{"compound": "amorphous In-Ga-Zn-O (In:Ga:Zn = 3:1:2)", "system": "In atom (bonded to 6 O; to 5 O without the defect; 3.42 Å from the defect) at an O vacancy holding one H (charge +1; as H on metal; the missing O was bonded to 4 In; nearest metals In at 2.0 Å, In at 2.3 Å, In at 2.4 Å, In at 2.4 Å and In at 3.4 Å)", "method": "r2SCAN", "remark": "such values missed their lab check, which had only other elements; a learned potential made the glass; the structure isn't a minimum in HSE06; includes a lasting rearrangement of the glass; the sign means little, as η is near 1", "C_Q (e²qQ/h) of ¹¹⁵In [MHz]": -217, "electric field gradient asymmetry parameter": 0.95}
{"compound": "amorphous-phase InGaZnO4", "system": "In atom (bonded to 5 O; 3.40 Å from the defect) at interstitial H (charge -1; as H on metal; nearest metals Zn at 1.8 Å, In at 2.0 Å, Ga at 2.8 Å, Ga at 3.1 Å and In at 3.2 Å)", "method": "r2SCAN", "remark": "such values missed their lab check, which had only other elements; a learned potential made the glass; usually not the lowest form at this charge", "C_Q (e²qQ/h) of ¹¹⁵In [MHz]": 199, "electric field gradient asymmetry parameter": 0.47}
{"compound": "amorphous In-Ga-Zn-O (In:Ga:Zn = 2:1:1)", "system": "In atom (bonded to 5 O at 2.03 to 2.22 Å), defect-free, quenched sample 1", "method": "LAK on r2SCAN geometries", "remark": "such values missed their lab check, which had only other elements; a learned potential made the glass", "C_Q (e²qQ/h) of ¹¹⁵In [MHz]": -200}
{"compound": "amorphous indium zinc oxide with an atomic In:Zn ratio of 1:1", "system": "In atom (bonded to 5 O; 3.67 Å from the defect) at interstitial H (charge -1; as a hydroxyl; nearest metals In at 2.3 Å, In at 2.7 Å, Zn at 2.8 Å, In at 2.8 Å and Zn at 3.0 Å)", "method": "LAK on r2SCAN geometries", "remark": "such values missed their lab check, which had only other elements; a learned potential made the glass; it may ionize in a larger cell; metals trap two of the electrons, and in HSE06 such forms are almost never as stable as charge +1; includes a lasting rearrangement of the glass", "C_Q (e²qQ/h) of ¹¹⁵In [MHz]": -161}
{"compound": "amorphous In-Ga-Zn-O (In:Ga:Zn = 10:1:1)", "system": "In atom (bonded to 6 O; to 5 O without the defect; 3.52 Å from the defect) at interstitial H (charge -1; as H on metal; nearest metals In at 1.8 Å, In at 1.9 Å, Ga at 3.1 Å, Ga at 3.3 Å and In at 3.3 Å)", "method": "LAK on r2SCAN geometries", "remark": "such values missed their lab check, which had only other elements; a learned potential made the glass; usually not the lowest form at this charge; includes a lasting rearrangement of the glass", "C_Q (e²qQ/h) of ¹¹⁵In [MHz]": -103}
{"compound": "amorphous indium zinc oxide with an atomic In:Zn ratio of 1:3", "system": "In atom (bonded to 6 O at 2.16 to 2.23 Å), defect-free, quenched sample 2", "method": "r2SCAN with semicore states", "remark": "such values missed their lab check, which had only other elements; a learned potential made the glass", "C_Q (e²qQ/h) of ¹¹⁵In [MHz]": -126}
{"compound": "amorphous In-Ga-Zn oxide (In:Ga:Zn = 3:1:1)", "system": "In atom (bonded to 6 O; to 5 O without the defect; 3.31 Å from the defect) at an O vacancy (charge +2; the missing O was bonded to 3 In and 1 Ga; nearest metals Ga at 2.1 Å, In at 2.5 Å, In at 2.5 Å, In at 2.7 Å and In at 3.3 Å)", "method": "r2SCAN", "remark": "such values missed their lab check, which had only other elements; a learned potential made the glass", "C_Q (e²qQ/h) of ¹¹⁵In [MHz]": 258, "electric field gradient asymmetry parameter": 0.29}
{"compound": "amorphous In-Ga-Zn-O (In:Ga:Zn = 4:2:3)", "system": "In atom (bonded to 5 O; 3.88 Å from the defect) at an O vacancy holding two H (charge +2; as one H on metal and a hydroxyl; the missing O was bonded to 3 In and 1 Zn; nearest metals In at 2.0 Å, Zn at 2.1 Å, In at 2.3 Å, In at 2.7 Å and Ga at 3.1 Å)", "method": "LAK on r2SCAN geometries", "remark": "such values missed their lab check, which had only other elements; a learned potential made the glass", "C_Q (e²qQ/h) of ¹¹⁵In [MHz]": -230}
{"compound": "amorphous In-Ga-Zn-O (In:Ga:Zn = 1:1:4)", "system": "In atom (bonded to 6 O at 2.03 to 2.33 Å), defect-free, quenched sample 3", "method": "r2SCAN", "remark": "such values missed their lab check, which had only other elements; a learned potential made the glass", "C_Q (e²qQ/h) of ¹¹⁵In [MHz]": -310, "electric field gradient asymmetry parameter": 0.53}
{"compound": "amorphous In-Ga-Zn oxide (In:Ga:Zn = 5:1:6)", "system": "In atom (bonded to 4 O at 2.04 to 2.12 Å), defect-free, quenched sample 4", "method": "r2SCAN with semicore states", "remark": "such values missed their lab check, which had only other elements; a learned potential made the glass; the sign means little, as η is near 1", "C_Q (e²qQ/h) of ¹¹⁵In [MHz]": -266}
{"compound": "amorphous indium gallium oxide with an atomic In:Ga ratio of 1:1", "system": "In atom (neighbours O at 2.10, 2.21, 2.22 and 2.28 Å; H at 1.77 Å; nearest metal Ga at 3.29 Å; 1.77 Å from the defect) at interstitial H (charge -1; as H on metal; nearest metals In at 1.8 Å, Ga at 2.7 Å, In at 2.8 Å, Ga at 2.9 Å and Ga at 3.1 Å)", "method": "HSE06 on r2SCAN geometries", "remark": "such values missed their lab check, which had only other elements; a learned potential made the glass; usually not the lowest form at this charge; the sign means little, as η is near 1", "C_Q (e²qQ/h) of ¹¹⁵In [MHz]": 300, "electric field gradient asymmetry parameter": 0.99}
{"compound": "amorphous-phase In2O3", "system": "In atom (bonded to 5 O; 2.48 Å from the defect) at interstitial H (charge -1; as a hydroxyl; nearest metals In at 2.5 Å, In at 2.5 Å, In at 2.6 Å, In at 2.8 Å and In at 2.8 Å)", "method": "r2SCAN", "remark": "such values missed their lab check, which had only other elements; a learned potential made the glass; it may ionize in a larger cell; metals trap two of the electrons, and in HSE06 such forms are almost never as stable as charge +1; includes a lasting rearrangement of the glass", "C_Q (e²qQ/h) of ¹¹⁵In [MHz]": 268, "electric field gradient asymmetry parameter": 0.80}